First-principles data

Task: estimate the LDA result for a (111)-oriented Mg₆Si₂N surface (#225) (14.6 Å slab).
Answer: workfunction 4.06 eV

Q: What does optB88-vdW give for an aluminum-for-germanium substitution (site 3 of 3) in Ca₂TaPt₃Ge₄ (#21) (1-in-12 replacement) (remark: doubtful: it includes the strain energy of another functional's geometry)?
A: The ΔE_sub is 0.26 eV.

Q: What does MS-B86bl give for the (101) surface of MgTaN2 (I41/amd) (3.8 Å film)?
A: The calculated electronic band gap is 0.00 eV.

Q: What does r2SCAN+D4 give for the neutral sulfur self-interstitial in CdZn₄SSe₄ (#119) (relative to the pure elements, supercell of 30 atoms) (remark: doubtful: it includes the strain energy of another functional's geometry)?
A: The E_f is 1.26 eV.